LaMgNi2Zn2 (space group P-3m1) | DFT-r2SCAN | lightness (L*): 83 | a* coordinate in CIELAB color space: 1 | b* coordinate in CIELAB colour space: 7 | metric chroma C*ab: 7
Ca₃Au₈Sn (space group R3m) | DFT-r2SCAN | density of electronic states at εF: 0.28 per eV per atom
HfNbRu₂ (space group Pmma) | DFT-r2SCAN | avg. Bader charge (Hf): 1.58 e | avg. Bader charge (Nb): 1.11 e | avg. Bader charge (Ru): -1.35 e
FePd₅Ag₂ (space group I4/mmm) | DFT-r2SCAN | occupation n_3d per Fe atom: 6.3 | occupied Fe 3d band center relative to the Fermi level: -4.05 eV | occupation n_4d per Pd atom: 9.4 | occupied Pd 4d band center relative to the Fermi level: -2.56 eV | occupation n_4d per Ag atom: 9.8 | occupied Ag 4d band center relative to the Fermi level: -4.37 eV
Au3Se5 (space group P1) | r²SCAN+rVV10 | ωp: 0.40 eV | root mean square (RMS) electron velocity on the Fermi surface: 1.76 ×10⁵ m/s | resistivity–mean free path product (ρλ): 591 ×10⁻¹⁶ Ω m² | min. plasma freq.: 0.15 eV | maximum plasma frequency: 0.51 eV | best-axis ρλ: 384 ×10⁻¹⁶ Ω m²
Mo₃Cr₃Si₂ (space group R32) | DFT-r2SCAN | cell volume per atom: 13 Å³/atom
BiIn₂GaI₆ (space group R3) | r²SCAN+rVV10 | Bi–I nearest-neighbor distance: 3.08 Å | Ga–I nearest-neighbor distance: 3.10 Å | In–I nearest-neighbor distance: 3.48 Å
LaMg3As3 (space group Pnma) | DFT-r2SCAN | avg. Bader charge (La): 1.74 e | avg. Bader charge (Mg): 1.59 e | avg. Bader charge (As): -2.17 e
Ag₂(O₂)F₃ (space group P1̄) | DFT-HSE06 | largest absolute integrated magnetization in any O atomic sphere: 0.52 Bohr magnetons | largest absolute integrated magnetization in any Ag atomic sphere: 0.23 Bohr magnetons | largest absolute integrated magnetization in any F atomic sphere: 0.15 Bohr magnetons
Nb2S9 (space group P-1) | DFT-HSE06 | theoretical bandgap energy: 2.0 eV
NiAs-type NbS (space group P63/mmc) | DFT-r2SCAN | shear modulus of elasticity: 103 GPa | elastic modulus: 261 GPa | Poisson's ratio: 0.27 | ρ_calc: 6.65 g/cc | bulk modulus (K): 185 GPa | universal anisotropic index: 1.2
CrTiN (space group P4/nmm) | DFT-r2SCAN | fractional change in magnetic moment per fractional change in volume: 2.94 | bulk modulus (K): 187 GPa